DFT results

According to r²SCAN, V3CuO8 (001) in P-1, triclinic (terminated by O over O and V, from the bulk band edges) has an ionization energy of 7.3 eV.
According to r²SCAN+rVV10 with HSE06 band edges, Mo on the vanadium site in VScTe2O8 in P21/c, monoclinic has a (0/1+) level relative to the valence band maximum of 3.10 eV and a (0/1+) level's depth below the conduction band minimum of 0.89 eV.
According to r²SCAN, a pair made of interstitial Li and a substitutional Au impurity in diamond cubic Si has a pair binding energy for Au_Si⁰ + Li_i¹⁺ → (Au_Si-Li_i)¹⁺ (positive means attraction) of 0.32 eV and a pair binding energy for Au_Si¹⁻ + Li_i¹⁺ → (Au_Si-Li_i)⁰ (positive means attraction) of 0.73 eV.
At the HSE06 level, Ca2BaSb2 (10-10) in P-3m1, trigonal (terminated by half a plane of Ba over CaSb, from the bulk band edges) shows an electron affinity χ of 1.6 eV.
At the RPA+ on HSE06's orbitals level, interstitial Li (Li_i) diffusion in zinc-blende GaAs (+1 charge state) shows a migration barrier in all three dimensions of 0.54 eV.
According to r²SCAN, an isolated In impurity in hexagonal WC (remark: it replaces W) has a solution energy E_sol at solute saturation of 5.48 eV and a solute-induced volume change of 4.9 Å³ per solute atom.
According to r²SCAN, NbBa2F8 (130) in Cm, monoclinic (terminated by F over F, from the bulk band edges) has an electron affinity χ of 3.7 eV.
At the r²SCAN with HSE06 band edges level, F on the O site in MgGe2O5 in P-1, triclinic (2i site, fractional coordinates 0.12, 0.95, 0.25, growth regime where this defect forms most readily) (remark: further charges may be stable) shows an E_f(q = +1, EF = E_VBM) of -2.33 eV and an E_f(q = -1, EF = E_VBM) of 7.08 eV.
According to r²SCAN+U, Mo2CaO4 in Fd-3m, cubic has an atomic volume of 14 Å³ per atom.
At the HSE06 level, C2H5Li2NO6S in Pna21 shows a calculated monolayer energy gap of 6.13 eV.
According to HSE06, a pair made of Si on the Hf site and La on the Hf site in ferroelectric orthorhombic HfO2 (remark: the host may rearrange around La_Hf–Si_Hf(+1)) has a pair binding energy for La_Hf⁰ + Si_Hf¹⁺ → (La_Hf-Si_Hf)¹⁺ (positive means attraction) of 0.68 eV.
According to r²SCAN with HSE06 band edges, Ce on the Mg site in Ta2MgO6 in Pbcn, orthorhombic (in the growth environment that most promotes this defect) has an E_f(q = +2, EF = E_VBM) of -6.39 eV, an E_f(q = +1, EF = E_VBM) of -3.01 eV, an E_f(q = 0, EF = E_VBM) of 2.65 eV and an E_f(q = -3, EF = E_VBM) of 18.43 eV.
According to r²SCAN+rVV10, a self-localized electron in ScI3 in R-3, rhombohedral has a polaron self-trapping energy of 0.18 eV, a trap level below the conduction band edge of 0.57 eV, a structural distortion energy ΔE_dist of 0.39 eV and a hopping activation energy Ea of 0.09 eV.
At the r²SCAN level, PtRu5 (10-11) in P-62m, hexagonal (terminated by Ru over Ru, Ru, Ru and Pt) shows an E_vac − EF of 4.5 eV.
At the r²SCAN with HSE06 band edges level, interstitial O in MgGeO3 in Pbca shows a number of unpaired electrons (q = +1) of 1, a number of unpaired electrons (q = 0) of 0.00, a number of unpaired electrons (q = -1) of 1 and a number of unpaired electrons (q = -2) of 0.00.
According to r²SCAN, 1T-VLiS2 (10-11) (terminated by half a plane of Li over S) has a surface energy per unit area of 0.6 J m⁻².